DFT results

Formula & Space group & Case & Functional & Remark & Result \\
\hline
Ti₆CBi₂ & #139 & - & HSE & doubtful: it includes the strain energy of another functional's geometry & formation energy -0.33 eV per atom \\
Hf₃Zr₂CN₄ & #160 & neutral Zr monovacancy (site 1 of 2), supercell size: 30 atoms, reference: pure elements & HSE & doubtful: it includes the strain energy of another functional's geometry & formation energy 2.77 eV \\
Ag₂PbBr₄ & #12 & - & GGA-PBEsol & - & electron effective mass 0.43 electron masses \\
Hf₂ZrC₂N (112̄0) surface & #156 & 9.8 Å slab & HSE & - & calculated band gap 0.00 eV \\